[PBEsol] As2BaNa4 [R-3m]: volume = 26.6 Å³/atom
[r2SCAN] CaLaPt2Si4 [Amm2]: density = 7.367 g/cm³, mean distance to the nearest neighbour = 2.615 Å, lattice constant a = 4.184 Å, lattice constant b = 4.320 Å, lattice constant c = 17.00 Å, mean distance from the Pt site to its 5 nearest neighbours = 2.439 Å
[EAM (force field)] Co2Fe5Pd [R3m]: volume = 11.9 Å³/atom
[PBEsol] YGe3O6H3 [R3m]: formation energy = -1.46 eV/atom
[r2SCAN] BiSbU [P4/nmm], +3.6% isotropic strain within the (100) plane: mean in-plane stress, positive in tension = 2.527 GPa
[SevenNet-0 (machine-learned potential)] Ir4SnZn3 [I4/mmm]: volume = 14.8 Å³/atom
[PBEsol] AgInSe2 [P-421m], keeping the YAgSe2 lattice: mean distance to the nearest neighbour = 2.676 Å, mean distance from the In site to its 6 nearest neighbours = 2.827 Å
[PBEsol+DMFT] Fe3As2O8 [P-1]: largest lasting moment of a d shell in the paramagnet = 3.870 μB, largest instantaneous moment of a d shell = 3.888 μB